{"formula": "Ru₂GeP", "sg": "P2₁/m", "case": "spin-orbit: if heavy", "xc": "isotropic Eliashberg theory in r²SCAN", "isotropic Migdal–Eliashberg critical temperature [K]": 0.0}
{"formula": "La3GaO6", "sg": "Cmc21", "xc": "HSE06", "a-axis lattice thermal conductivity at 300 K (BTE, HSE06) [W/mK]": 2.58, "κ_lat along the b axis at 300 K from the phonon Boltzmann equation in HSE06 [W/mK]": 2.06, "c-axis lattice thermal conductivity at 300 K from the Boltzmann transport equation with HSE06 [W/mK]": 3.56, "mean free path above which phonons carry half of the heat at 300 K (Boltzmann transport, HSE06) [nm]": 38.2, "orientation-averaged phonon thermal conductivity at 300 K excluding phonon-isotope scattering (BTE with the HSE06 hybrid functional) [W/mK]": 2.74, "4-phonon scattering normalised by total scattering for heat-transporting modes at 300 K (phonon Boltzmann equation, HSE06 hybrid DFT) [%]": 7.5}
{"formula": "CaMgBi", "sg": "P4/nmm", "xc": "r²SCAN+rVV10", "remark": "the magnetic order is undecided", "magnetization M [Bohr magnetons per atom]": 0.30}
{"formula": "titanium selenide (Ti₂Se)", "sg": "Pnnm", "xc": "r²SCAN+rVV10", "ratio of the second-largest to the largest principal plasma energy": 0.69, "solar absorptance of a flat surface [%]": 44, "visible light transmission (VLT) at 10 nm film thickness [%]": 23, "LSPR quality factor −ε′/ε″ (λ = 633 nm)": 0.00, "reflectivity R(λ = 633 nm) [%]": 54, "polarization-dependent reflectance difference (633 nm) [points]": 3}
{"formula": "copper beryllium gallium selenide (CuBeGaSe₃)", "sg": "Cm", "xc": "AMSET without the carriers' screening of phonons (r²SCAN's bands fitted to HSE06's, with spin-orbit coupling)", "relative contribution of polar optical phonons to electron scattering in the pure crystal at 600 K [%]": 91, "thermoelectric power factor (PF) anisotropy ratio, best/worst axis, with electron doping optimised for the best axis (AMSET, T = 600 K)": 4.5, "n-type PF_max at 600 K (AMSET, best axis) [μW/(cm K²)]": 20.3, "n-type electrical conductivity from AMSET at a carrier density of 10¹⁹ cm⁻³ and T = 600 K [S/cm]": 158, "μe (n = 10¹⁹ cm⁻³, 600 K, AMSET) [cm² V⁻¹ s⁻¹]": 99}
{"formula": "scandium molybdenum oxide (Sc₂MoO₆)", "sg": "P321", "case": "temperature: 300", "xc": "HSE06", "largest principal value of the lattice thermal conductivity tensor at 300 K (HSE06, phonon BTE) [W/mK]": 2.77, "orientation-averaged phonon thermal conductivity at 300 K excluding phonon-isotope scattering (BTE with the HSE06 hybrid functional) [W/mK]": 2.71, "4-phonon scattering normalised by total scattering for heat-transporting modes at 300 K (phonon Boltzmann equation, HSE06 hybrid DFT) [%]": 9.2, "mean free path above which phonons carry half of the heat at 300 K (Boltzmann transport, HSE06) [nm]": 24.1, "a-axis lattice thermal conductivity at 300 K (BTE, HSE06) [W/mK]": 2.77, "κ_lat along the b axis at 300 K from the phonon Boltzmann equation in HSE06 [W/mK]": 2.77}
{"formula": "Ti2NbSn", "sg": "Cmcm", "xc": "r2SCAN", "density [g/cm³]": 7.09, "decomposition energy (negative if stable) [meV atom⁻¹]": -52, "cohesion energy [eV per atom]": 5.10, "density of states at the Fermi level [per eV per atom]": 0.88}
{"formula": "zirconium carbide (Zr₈C₅)", "sg": "R3̄m", "xc": "r2SCAN", "ratio of the second-largest to the largest principal plasma energy": 1, "solar absorptance of a flat surface [%]": 51, "visible light transmission (VLT) at 10 nm film thickness [%]": 37, "LSPR quality factor −ε′/ε″ (λ = 633 nm)": 0.00, "reflectivity R(λ = 633 nm) [%]": 45, "polarization-dependent reflectance difference (633 nm) [points]": 6}
{"formula": "Sb2As3Se9", "sg": "P21/c", "xc": "r²SCAN+rVV10", "formation enthalpy [eV per atom]": -0.07}
{"formula": "D03 GaFe₃", "case": "(100)-oriented surface", "xc": "r2SCAN", "work function φ [eV]": 4.19}
{"formula": "intermetallic CaNiSn₃", "sg": "Cmmm", "xc": "Meep, on r²SCAN", "contrast of the reticle's dense line/space pattern [%]": 92.5, "mask ΔBF between two pitches [nm]": 13.6}
{"formula": "germanium disulphide", "sg": "I4̄2d", "case": "(101)-oriented surface", "xc": "r2SCAN", "specific surface energy [J/m2]": 0.55}
{"formula": "kesterite SnZnAg₂Te₄", "xc": "r2SCAN", "lattice contribution to the thermal conductivity along a at 300 K (Boltzmann transport, r2SCAN functional) [W/mK]": 1.70, "lattice thermal conductivity along the b axis at 300 K (BTE, r2SCAN) [W/mK]": 1.70, "c-axis κ_lat at 300 K from first-principles Boltzmann transport (r²SCAN) [W/mK]": 1.66, "thermal-conductivity-weighted median phonon mean free path at 300 K from r2SCAN BTE calculations [nm]": 109.8, "lattice contribution to the thermal conductivity at 300 K (directional average, single isotope per element, r2SCAN + BTE) [W/mK]": 1.69, "r2SCAN four-phonon scattering fraction for heat-carrying modes at 300 K [%]": 26.1}
{"formula": "takedaite (tricalcium borate)", "lab value": "formation enthalpy -3420 kJ/mol (298 K)", "xc": "r²SCANh", "formation enthalpy [eV per atom]": -3.16}
{"formula": "terbium nitride (Tb₄N₃)", "sg": "I4/mmm", "xc": "r2SCAN", "remark": "4f moments left out", "magnetization M [Bohr magnetons per atom]": 0.00}
{"formula": "intermetallic Ta₆W₅Os", "sg": "Immm", "xc": "r²SCAN+rVV10", "formation enthalpy [eV per atom]": -0.21}
{"formula": "lithium nickel tungsten oxide (Li₂NiW₂O₈)", "sg": "P1̄", "xc": "r²SCAN+U", "theoretical Eg^dir [eV]": 3.75}
{"formula": "hexagonal GaYO₃", "sg": "P6₃cm", "case": "(101̄0)-oriented surface", "xc": "r2SCAN", "specific surface energy [J/m2]": 1.10}
{"formula": "Cu₂GeTeS₂", "sg": "Cc", "xc": "HSE06", "theoretical energy band gap [eV]": 0.51}
{"formula": "lanthanum indium selenide (La₃InSe₆)", "sg": "Cmc2₁", "xc": "r²SCAN+rVV10", "formation enthalpy [eV per atom]": -1.93}
{"formula": "HgTl₂SiSe₄", "sg": "I4̄2m", "xc": "r²SCANh", "high-frequency dielectric constant": 7.85, "minimum optical phonon frequency at q = 0 [cm-1]": 20, "wavenumber of the highest vibrational mode at the Brillouin zone center with TO–LO splitting [cm-1]": 425}
{"formula": "Pb3SnO8", "sg": "Immm", "xc": "r2SCAN", "modulus of rigidity [GPa]": 58, "Young modulus [GPa]": 154}
{"formula": "silver mercury tin telluride (Ag₂HgSnTe₄)", "sg": "I4̄", "xc": "r2SCAN", "K0 [GPa]": 41}
{"formula": "calcium zinc silicide (CaZnSi)", "sg": "P6₃/mmc", "xc": "r2SCAN", "formation enthalpy [eV per atom]": -0.53}
{"formula": "intermetallic Ti₅MoZn₄", "sg": "P4/mmm", "xc": "r2SCAN", "theoretical energy band gap [eV]": 0.00}
{"formula": "Ge₅Te₆", "sg": "Pm", "case": "temperature: 300", "xc": "r²SCAN+rVV10", "four-phonon contribution to the total scattering rate of heat-carrying phonons at 300 K (BTE, r2SCAN) [%]": 9.0, "thermal-conductivity-weighted median phonon mean free path at 300 K from r2SCAN BTE calculations [nm]": 29.6}
{"formula": "VSeBr", "sg": "I4̄m2", "xc": "r2SCAN", "remark": "the magnetic order is undecided", "magnetization M [Bohr magnetons per atom]": 0.00}
{"formula": "NaCl-type holmium monosulfide", "xc": "r2SCAN", "density [g/cm³]": 7.98, "decomposition energy (negative if stable) [meV atom⁻¹]": -29, "density of states at the Fermi level [per eV per atom]": 0.42}
{"formula": "HfTa3N6", "sg": "P21/m", "case": "(30-1) surface", "xc": "r2SCAN", "specific surface energy [J/m2]": 1.09}
{"formula": "monoclinic argentic oxide", "xc": "r2SCAN", "magnetization M [Bohr magnetons per atom]": 0.00}
{"formula": "magnesium nickel oxide (MgNi₄O₈)", "sg": "Imm2", "case": "temperature: 300", "xc": "Boltzmann equation in r²SCAN+U", "remark": "without scattering by spins", "average lattice thermal conductivity at 300 K (r2SCAN+U) [W/mK]": 18.07, "lattice thermal conductivity along the least conductive direction at 300 K (BTE, r2SCAN+U) [W/mK]": 16.34, "ratio of maximum to minimum directional lattice thermal conductivity at 300 K from the Boltzmann transport equation with r2SCAN+U": 1.26}
{"formula": "copper magnesium indium telluride (CuMgInTe₃)", "sg": "C222₁", "xc": "r²SCAN with the gap of HSE06, with independent particles", "extinction coefficient k of the film at 248 nm": 1.81, "index of refraction of the film at 248 nm": 2.78}